Calculated properties

Mo3W2S9Se, 2D sheet by optPBE-vdW (remark: doubtful) => ionization energy 5.90 eV